InGaZnO4 with an amorphous structure, In atom (bonded to 4 O; 3.51 Å from the defect) at interstitial H (charge -1; as H on metal; nearest metals In at 1.7 Å, Ga at 1.9 Å, Ga at 2.9 Å, In at 3.4 Å and In at 3.5 Å); LAK on r2SCAN geometries (remark: such values missed their lab check, which had only other elements; a learned potential made the glass; usually not the lowest form at this charge); quadrupole coupling C_Q of ¹¹⁵In: 253 MHz